First-principles data

## zinc oxide, N–Na complex (N_O–Na_Zn), charge +2, spin 1, about C1 symmetry, nucleus: Zn with 3 O at 1.92 to 1.94 Å and 1 N at 2.10 Å, 2.1 Å from the atom with the most spin
HSE06 results
remark: the isotropic part lacks core polarization
a_iso(⁶⁷Zn): 4.64 MHz
axial component (A∥ − A_iso)/2 of the ⁶⁷Zn hyperfine tensor: 3.55 MHz